- amorphous In-Ga-Zn oxide (In:Ga:Zn = 10:1:1), O atom (bonded to 3 In and 1 Ga at 2.00 to 2.30 Å), defect-free, quenched sample 3: HSE06 on r2SCAN geometries (remark: such values missed their lab check; a learned potential made the glass; the sign means little, as η is near 1) NQCC C_Q for ¹⁷O -1.03 MHz
- IrAl(110) slab with Al/Ir termination and a NO adsorbate layer, 1.02 nm² surface supercell: rev-vdW-DF2 (remark: not checked against measurements; lies above a mixture of thinner and denser layers in rev-vdW-DF2) mean adsorption energy (per adsorbate, negative for favorable adsorption) at a surface density of 8.8 nm⁻² -1.60 eV
- amorphous In-Ga-Zn-O (In:Ga:Zn = 1:3:6), Ga atom (neighbours O at 1.85, 1.92 and 1.92 Å; H at 1.56 Å; nearest metal Zn at 2.82 Å; 1.56 Å from the defect) at an O vacancy holding one H (charge -1; as H on metal; the missing O was bonded to 1 Ga and 3 Zn; nearest metals Ga at 1.7 Å, Zn at 2.0 Å, Zn at 2.7 Å, Zn at 3.1 Å and Zn at 3.2 Å): LAK on r2SCAN geometries (remark: such values missed their lab check; a learned potential made the glass; it may ionize in a larger cell; metals trap two of the electrons, and in HSE06 such forms are almost never as stable as charge +1) C_Q(⁷¹Ga) -19.5 MHz, electric-field-gradient (EFG) asymmetry η 0.20
- three-layer MoSe2/WSe2/WSe2 vdW heterostack with MoSe2 at the bottom and stacking order AbA-BaB-AcA, stacking sequence read from the bottom up, capital letters denote anions, lattice-matched by strain: r2SCAN+rVV10 (remark: not checked against measurements) lattice parameter a 3.303 angstrom, biaxial lattice strain on MoSe2 0.02 %, biaxial lattice strain on WSe2 -0.01 %, binding energy per pair of adjacent layers 21.86 meV/Å², Δφ (electrostatic potential in vacuum, above minus below) -12.5 mV, vertical 2D polarization (up is positive) -0.111 pC/m
- amorphous InGaZnO4 of low density (5.24 g/cm³), In atom (bonded to 5 O; 3.51 Å from the defect) at interstitial H (charge -1; as H on metal; nearest metals Zn at 1.7 Å, Zn at 1.8 Å, Ga at 3.3 Å, In at 3.5 Å and In at 3.6 Å): DFT (r2SCAN) (remark: such values missed their lab check, which had only other elements; a learned potential made the glass; usually not the lowest form at this charge; includes a lasting rearrangement of the glass) ¹¹⁵In nuclear quadrupole coupling constant (C_Q) -197 MHz, electric-field-gradient (EFG) asymmetry η 0.21
- amorphous SiO2 with 4.1 OH per nm², etch step (*O)2SiCl2 + HF(g) → (*O)SiCl2F + *OH (HF breaking the Si-O back bond; once the site has reacted with 1 HCl), at the Si that starts bonded to O at 1.60, O at 1.61, Cl at 2.02 and Cl at 2.04 Å, whose 1.61 Å bond breaks, 1.45 nm² cell: r2SCAN+rVV10 (remark: one patch of a glass that a learned potential made; one site of one small amorphous model; the surface is metastable, as it has a lower form; charges from the smooth valence density) Bader charge on the reacting Si in the TS 3.09 e, Bader charge on the reacting O in the TS -1.56 e, Bader charge on the reacting F in the TS -0.79 e, Bader charge on the reacting H in the TS 0.71 e
- Cl/Si(100)-(2×1) (1 Cl per dimer atom) vs a-HfO2 (OH density 6.7 nm⁻²), initial uptake of MoO2Cl2 after the inhibitor (dimethylamino)trimethylsilane (100 Pa; a layer with a one-molecule gap in each cell wherever it stays), precursor partial pressure 10 Pa: transition-state theory on r2SCAN+rVV10 (no better than guessing on published processes) (remark: this method missed its lab check on sticking probabilities; first steps on ideal surfaces, not a film's selectivity; one patch of a glass that a learned potential made; the limits are for a further step that takes 1 s or no time; this approach missed its lab check on selectivity) lower bound on log10 of the ratio of the uptake rate on Cl-terminated Si to that on HfO2 at 250 °C -14.1, high end of the range of log10(rate of uptake on Si with Cl termination / rate on HfO2) at 250 °C -7.6
- H at the Σ9 (221)[1-10] symmetric tilt grain boundary in bcc Mo, one solute atom per 0.89 nm²: DFT (PBEsol) (remark: the same calculation in r2SCAN missed its lab check) energy change on moving the solute from an interstitial site in bulk Mo to the most stable segregation site -0.92 eV
- β-Si3N4(0001) with 6.0 NH2 and 6.0 NH per nm², Si atom (bonded to 4 F, and to N of the surface) of intact adsorbed SiF4, coverage 0.67 per nm²: r2SCAN+rVV10 length of the shortest silicon–fluorine bond 1.59 angstrom, longest Si–F bond 1.66 angstrom, Si–N(surf) bond length 1.87 angstrom, height along the surface normal, measured from the adsorbate-free slab's topmost heavy atom 1.6 angstrom
- m-HfO2(-111) chlorinated to 9.2 Cl per nm², reaction Hf(CH3)4* → Hf vacancy + Hf(CH3)4(g) at a top Hf atom (originally bonded to 4 O and 3 Cl), surface unit cell of 1.31 nm²: rev-vdW-DF2//r2SCAN+rVV10 (remark: not checked against measurements; includes the strain of a crowded layer; may include a rearrangement of the surface) E_des(etch product) 1.15 eV
- the gas-phase reaction TaCl → Ta + Cl: r2SCAN-D4//PBE0-D3(BJ) (remark: spin-orbit coupling is treated only roughly; a ground state's spin is unsure) bond dissociation enthalpy at 298 K 439.6 kJ mol⁻¹
- aqueous [TaF5(OH)]⁻, octahedral, singlet: ωB97M-V/SMD//B3LYP-D4 with 12 explicit outer waters total intrinsic atomic orbital (IAO) charge on the outer waters -0.02 e